DFT results

Crystal; Case; Functional; Remark; Maximum restoring force on the departing fragment [eV/Å]; Δz of the departing fragment at the maximum restoring force [Å]
hydroxylated monoclinic HfO2(001), with 7.6 bridging OH per nm², then modified (OH replaced by Cl: 0.9 per nm²); recoil ejection of HfCl from the surface, kick along the outward normal to the group HfCl as a whole with ligands that it shared with its neighbours, which has 5 Hf-O and 1 Cl-Hf bonds to the surface and whose Hf lies 1.80 Å below the highest atom, 1.06 nm² cell at 0 K, one trajectory after a recoil of 18.21 eV, the departing fragment being the kicked atoms with any ligands that hung on them, less any that have broken away; r2SCAN molecular dynamics; may be off, as the trajectory didn't conserve energy well; 6.58; 2.35